{"formula": "Ti3Se2O4", "sg": "C2", "xc": "PBE", "a-axis lattice constant [Å]": 5.914, "unit-cell parameter b [Å]": 11.40, "lattice constant c [Å]": 6.769, "D_calc [g/cm3]": 2.667, "nearest-neighbor distance averaged over all atoms [Å]": 1.944, "β angle of the conventional unit cell [deg]": 94.07}